hafnium oxide (HfO<sub>2</sub>) in Pca2<sub>1</sub>, H<sub>i</sub>–C<sub>O</sub> pair, in its lowest form at each charge
functional: HSE06
remark: not checked against measurements
transition level above valence band (-1/-3): 4.95 eV
pressure coefficient of the transition level's height above the valence band (-1/-3): 15 meV/GPa
pressure coefficient of the transition level's depth below the conduction band (-1/-3): -7 meV/GPa

the gas-phase ion-pair formation e⁻ + S2F2 → SSF⁺ + F⁻ + e⁻, parent molecule: disulfur difluoride
functional: r2SCAN-D4//ωB97X-D3(BJ)
remark: not checked against measurements
thermochemical threshold energy at 0 K: 9.20 eV